According to DFT-r2SCAN, Ba1 Sn4 (I4/mmm) has an Im ε_inter at ħω = 3 eV of 12 and an Im ε_inter at ħω = 5 eV of 5.2.
At the r²SCAN+rVV10 level, Y8Ge3Te4S (R-3m) shows an Im ε_inter at ħω = 3 eV of 7.5 and an Im ε_inter at ħω = 5 eV of 9.5.
At the DFT-r2SCAN level, B10 Ni1 Y2 (Pbam) shows an Im ε_inter at ħω = 0.5 eV of 40, an Im ε_inter at ħω = 0.75 eV of 24, an Im ε_inter at ħω = 1 eV of 19, an Im ε_inter at ħω = 1.25 eV of 13, an Im ε_inter at ħω = 1.5 eV of 11 and an Im ε_inter at ħω = 2 eV of 14.
At the DFT-r2SCAN level, Cu6 Sc2 Zn1 (P-3m1) shows an Im ε_inter at ħω = 0.5 eV of 98, an Im ε_inter at ħω = 0.75 eV of 63, an Im ε_inter at ħω = 1 eV of 50, an Im ε_inter at ħω = 1.25 eV of 28, an Im ε_inter at ħω = 1.5 eV of 19 and an Im ε_inter at ħω = 2 eV of 11.
At the DFT-r2SCAN level, Mn2FeAl (Pmmm) shows an Im ε_inter at ħω = 3 eV of 14 and an Im ε_inter at ħω = 5 eV of 7.4.
According to DFT-r2SCAN, As1 Pt2 Te1 (P-6m2) has an Im ε_inter at ħω = 0.5 eV of 118, an Im ε_inter at ħω = 0.75 eV of 53, an Im ε_inter at ħω = 1 eV of 38, an Im ε_inter at ħω = 1.25 eV of 31, an Im ε_inter at ħω = 1.5 eV of 19 and an Im ε_inter at ħω = 2 eV of 17.
According to DFT-r2SCAN, Ti2GeSi (P21/m) has an Im ε_inter at ħω = 0.5 eV of 77, an Im ε_inter at ħω = 0.75 eV of 49, an Im ε_inter at ħω = 1 eV of 35, an Im ε_inter at ħω = 1.25 eV of 31, an Im ε_inter at ħω = 1.5 eV of 25 and an Im ε_inter at ħω = 2 eV of 18.
According to DFT-r2SCAN, Ag2 As4 La1 Y1 (P4mm) has an Im ε_inter at ħω = 3 eV of 12 and an Im ε_inter at ħω = 5 eV of 8.5.
At the DFT-r2SCAN level, Dy1 In4 Pt4 (P63/mmc) shows an Im ε_inter at ħω = 3 eV of 10 and an Im ε_inter at ħω = 5 eV of 8.4.
According to DFT-r2SCAN, SrNiGe3 (I4mm) has an Im ε_inter at ħω = 3 eV of 18 and an Im ε_inter at ħω = 5 eV of 9.1.
At the DFT-r2SCAN level, Cr3 Mn1 (P4/mmm) shows an Im ε_inter at ħω = 0.5 eV of 22, an Im ε_inter at ħω = 0.75 eV of 16, an Im ε_inter at ħω = 1 eV of 20, an Im ε_inter at ħω = 1.25 eV of 20, an Im ε_inter at ħω = 1.5 eV of 23 and an Im ε_inter at ħω = 2 eV of 14.
According to DFT-r2SCAN, Ag2 Au3 Ba2 (Cmcm) has an Im ε_inter at ħω = 3 eV of 6.1 and an Im ε_inter at ħω = 5 eV of 5.6.